DFT results

crystal & symmetry & functional & net magnetic moment [μB/atom] \\
\hline
Pd$_{3}$O$_{4}$ (palladium oxide) & Pm$\bar{3}$n, No. 223 & r2SCAN & 0.11 \\
TcBr$_{3}$ (technetium bromide) & P$\bar{6}$2m, No. 189 & r2SCAN+rVV10 & 0.00 \\
Nb$_{9}$Se (niobium selenide) & Cmcm, No. 63 & r2SCAN & 0.00 \\
Ba3SrB8O16 & P2/c & r2SCAN+rVV10 & 0.00 \\